formula	space group	case	method	remark	result
NbB2	#191	vacancy-mediated migration of Os, on the Nb sublattice, in a pair with one Nb vacancy	PBEsol on r2SCAN geometries	not checked against measurements; activation energies built on it missed their lab check	activation energy for migration within the (001) plane 4.93 eV; upper limit on the migration energy for diffusion in all three dimensions 7.84 eV; peak energy of the highest impurity–vacancy exchange step, measured from the most strongly bound impurity–vacancy pair 3.02 eV
diffusion of the pair of substitutional P and a vacancy on Al sites in bulk θ-CuAl2	-	-	RPBE	not checked against measurements	migration energy (E_m) 0.81 eV
IrO2	#136	vacancy-mediated migration of Si, on the Ir sublattice, in a pair with one Ir vacancy	optB86b-vdW on r2SCAN geometries	not checked against measurements; activation energies built on it missed their lab check	3D migration barrier 4.01 eV; peak energy of the highest impurity–vacancy exchange step, measured from the most strongly bound impurity–vacancy pair 2.61 eV
W	Im-3m	Ir migration by the vacancy mechanism, on W's site, paired with a vacancy of W	optB86b-vdW on r2SCAN geometries	not checked against measurements	3D migration barrier 1.64 eV; peak energy of the highest impurity–vacancy exchange step, measured from the most strongly bound impurity–vacancy pair 1.09 eV; vacancy–solute binding energy, positive for attraction 0.70 eV
OsAl	Pm-3m	Cu migration by the vacancy mechanism, on Al's site, paired with a vacancy of Al	optB86b-vdW on r2SCAN geometries	not checked against measurements; an upper bound; a lower path may be missing; activation energies built on it missed their lab check	3D migration barrier 3.12 eV; peak energy of the highest impurity–vacancy exchange step, measured from the most strongly bound impurity–vacancy pair 1.21 eV
NiSi2	#225	interstitial Ga diffusion	optB86b-vdW on r2SCAN geometries	not checked against measurements	3D migration barrier 1.28 eV; solution energy at the highest saddle point, relative to bulk Ga 4.92 eV
Ni2Si	#62	interstitial Sn diffusion, short axis b, intermediate axis a, long axis c	optB86b-vdW on r2SCAN geometries	not checked against measurements; the whole cell distorts, so it may depend on the cell's size	activation energy for migration in the [010] direction 1.86 eV; activation energy for migration within the (001) plane 1.99 eV; 3D migration barrier 2.15 eV; solution energy at the highest saddle point, relative to bulk Sn 6.77 eV
substitutional Cl–V_Al pair diffusion along the Σ3 (112)[1-10] symmetric tilt grain boundary in CsCl-type NiAl	-	-	r²SCAN	not checked against measurements; the defect's lowest form includes an antisite, and might come apart; a path might leave an antisite behind; a lower path may exist	energy barrier to migration along [1-10] 2.37 eV; energy barrier to migration along [11-1] 2.73 eV; minimum migration barrier over directions, relative to the bulk value 0.21 eV; migration barrier in the easiest direction minus the bulk's, plus the segregation energy -0.95 eV
ScAl	#221	vacancy-mediated migration of Mg, on the Sc sublattice, in a pair with one Sc vacancy	RPBE on r2SCAN geometries	not checked against measurements; the whole cell distorts, so it may depend on the cell's size; an upper bound; activation energies built on it missed their lab check	3D migration barrier 1.39 eV; peak energy of the highest impurity–vacancy exchange step, measured from the most strongly bound impurity–vacancy pair 1.19 eV
V2N	#162	vacancy-mediated migration of Si, substituting for V, as a complex with a vacant V site	RPBE on r2SCAN geometries	not checked against measurements; activation energies built on it missed their lab check	activation energy for migration in the [001] direction 2.57 eV; upper limit on the migration energy for diffusion in all three dimensions 2.68 eV; peak energy of the highest impurity–vacancy exchange step, measured from the most strongly bound impurity–vacancy pair 2.41 eV
Ni	Fm-3m	Ga migration by the vacancy mechanism, path: the lowest for long-range travel, on Ni's site, paired with a vacancy of Ni	RPBE	-	barrier height for migration 1.14 eV
tetragonal rutile SnO2	-	Sn-vacancy-assisted migration of Sn-site Hf, path: the lowest for long-range travel along one line, charge -4	GGA-PBEsol	depends on the cell's size; not checked against measurements	barrier height for migration 3.22 eV; ΔV_m (> 0 if the migration barrier rises under compression) 0.0 Å3; slope of migration energy vs. tensile biaxial strain in the (001) plane -30 meV/%; minimum strain derivative of the migration barrier over orientations, uniaxial stress along [100] (tensile strain positive) -84 meV/%; max. dE_m/dε over orientations (uniaxial stress ∥ [100], tensile ε > 0) 72 meV/%
TaN	#189	interstitial W diffusion	HSE06 on r2SCAN geometries	not checked against measurements; a hybrid on so coarse a k-mesh is unreliable in a metal	activation energy for migration within the (001) plane 2.39 eV
W2C	#162	interstitial In diffusion	optB86b-vdW on r2SCAN geometries	not checked against measurements	activation energy for migration within the (001) plane 1.05 eV; 3D migration barrier 2.56 eV; solution energy at the highest saddle point, relative to bulk In 8.62 eV
TiC	#225	interstitial Fe diffusion	optB86b-vdW on r2SCAN geometries	not checked against measurements	3D migration barrier 0.66 eV; solution energy at the highest saddle point, relative to bulk Fe 6.48 eV
IrAl	#221	vacancy-mediated migration of Ru, initial configuration Ru on Al site plus V(Al), ground-state pair has Ru shifted to the Ir site	RPBE on r2SCAN geometries	not checked against measurements; an upper bound; activation energies built on it missed their lab check	3D migration barrier 1.88 eV; peak energy of the highest impurity–vacancy exchange step, measured from the most strongly bound impurity–vacancy pair 1.63 eV
TiSi	#62	interstitial Fe diffusion, lattice constants b < c < a	RPBE on r2SCAN geometries	not checked against measurements	activation energy for migration in the [010] direction 1.56 eV; 3D migration barrier 1.98 eV; solution energy at the highest saddle point, relative to bulk Fe 3.61 eV
C-type Sc2O3	-	Sc-vacancy-assisted migration of Sc-site Zn, path: the lowest for long-range travel, charge -4	r²SCAN	the pair may not be bound; not checked against measurements	barrier height for migration 2.33 eV
MoSi2	#139	molybdenum–silicon divacancy	GGA-PBEsol	the same calculation in r2SCAN missed its lab check on diffusion in compounds; a lower path may exist	basal-plane migration energy 3.77 eV; basal-plane migration barrier relative to the lowest metastable state on the path 3.45 eV; activation energy for migration along [001] 4.73 eV
Hf	P63/mmc	La migration by the vacancy mechanism, on Hf's site, paired with a vacancy of Hf	RPBE on r2SCAN geometries	not checked against measurements	3D migration barrier 1.14 eV; peak energy of the highest impurity–vacancy exchange step, measured from the most strongly bound impurity–vacancy pair 0.08 eV; vacancy–solute binding energy, positive for attraction 0.50 eV
Ni3Si	#221	interstitial Ag diffusion	r²SCAN	not checked against measurements	3D migration barrier 1.72 eV; solution energy at the highest saddle point, relative to bulk Ag 7.00 eV
MoP	#187	vacancy-mediated migration of Rh, on the P sublattice, in a pair with one P vacancy	r²SCAN	not checked against measurements; an upper bound; activation energies built on it missed their lab check	activation energy for migration within the (001) plane 1.95 eV; upper limit on the migration energy for diffusion in all three dimensions 3.28 eV; peak energy of the highest impurity–vacancy exchange step, measured from the most strongly bound impurity–vacancy pair 1.18 eV
Mo3Si	#223	interstitial Cd diffusion	RPBE on r2SCAN geometries	not checked against measurements; a lower path may be missing	3D migration barrier 2.01 eV; solution energy at the highest saddle point, relative to bulk Cd 9.89 eV
diffusion of the interstitial C along the Σ11 (113)[1-10] symmetric tilt grain boundary in L12 Al3Sc	-	-	GGA-PBEsol	not checked against measurements	energy barrier to migration along [1-10] 1.07 eV; energy barrier to migration along [33-2] 1.76 eV; minimum migration barrier over directions, relative to the bulk value -0.84 eV; migration barrier in the easiest direction minus the bulk's, plus the segregation energy -1.25 eV
zincblende GaP	#216	interstitial S diffusion, path: the lowest for long-range travel, charge 0	GGA-PBEsol	not checked against measurements	barrier height for migration 0.78 eV; ΔV_m (> 0 if the migration barrier rises under compression) 2.6 Å3; strain derivative of the migration barrier for biaxial strain in the (001) plane (tensile positive), minimum over orientations -42 meV/%; dE_m/dε for in-plane biaxial strain, (001) plane (ε > 0 in tension, max. over orientations) 39 meV/%; minimum strain derivative of the migration barrier over orientations, uniaxial stress along [110] (tensile strain positive) -35 meV/%; max. dE_m/dε over orientations (uniaxial stress ∥ [110], tensile ε > 0) 72 meV/%
diffusion of the pair of substitutional Si and a vacancy on Ti sites along the Σ13 (510)[001] symmetric tilt grain boundary in rock-salt TiN	-	-	GGA-PBEsol	not checked against measurements	energy barrier to migration along [1-50] 4.14 eV
ZrN	#225	vacancy-mediated migration of La, on the Zr sublattice, in a pair with one Zr vacancy	PBEsol on r2SCAN geometries	not checked against measurements; activation energies built on it missed their lab check	3D migration barrier 4.34 eV; peak energy of the highest impurity–vacancy exchange step, measured from the most strongly bound impurity–vacancy pair 3.29 eV
NbN	P-6m2	Fe migration by the vacancy mechanism, on Nb's site, paired with a vacancy of Nb	PBEsol on r2SCAN geometries	not checked against measurements; activation energies built on it missed their lab check	activation energy for migration within the (001) plane 2.50 eV; upper limit on the migration energy for diffusion in all three dimensions 3.52 eV; peak energy of the highest impurity–vacancy exchange step, measured from the most strongly bound impurity–vacancy pair 1.60 eV
substitutional P–V_Ru pair diffusion along the Σ3 (112)[1-10] symmetric tilt grain boundary in CsCl-type RuAl	-	-	GGA-PBEsol	not checked against measurements; the defect's lowest form includes an antisite, and might come apart; a path might leave an antisite behind	energy barrier to migration along [1-10] 2.48 eV; energy barrier to migration along [11-1] 3.38 eV